Simulation summary

Zr4FeNi (space group P4/mmm) by PET-OMat-S (machine-learned potential) -> compression modulus 113 GPa
AlBrI2 (space group Cm) by BEEF-vdW -> computed E_gap 2.33 eV
Ta2PtPd (space group Amm2) by optB88-vdW -> computed E_gap 0.00 eV
Ti6Nb2VZn3 (space group Cmmm), +2.4% biaxial strain in the (001) plane by r²SCAN -> unit-cell edge length a 4.652 Å, b lattice parameter 13.99 Å, unit cell dimension c 6.017 Å, ρ 6.106 g/cm^3, average nearest-neighbor distance 2.738 Å, smallest first-neighbour distance of vanadium 2.712 Å